* InAgMg14 in P4/mmm, No. 123, neutral magnesium monovacancy (V(Mg)) (site 4 of 5), 32-atom simulation cell, with respect to the elemental phases: GGA-PBEsol (remark: doubtful) E_f 1.0 eV
* Ga8Pd6Mg, thin film exposing the (10-11) face, ~12 Å thick, indexed on the ordered crystal's axes, outermost Ga replaced by Al: HSEsol WF 4.5 eV